Calculated properties

- orthorhombic perovskite strontium zirconium trioxide in Pnma: HSE06@PBE calculated minimum direct energy gap 5.746 eV
- NaMnFeAs₂ in Cmme: r²SCAN magnetic moment 0.81 μB/atom